{"compound": "CuMg31V15WO72", "space_group": "P3, No. 143", "method": "r2SCAN", "magnetization M [Bohr magnetons per atom]": 0.00}
{"compound": "Lu2Mo3O12", "space_group": "P-421m", "method": "r2SCAN", "magnetization M [Bohr magnetons per atom]": 0.00}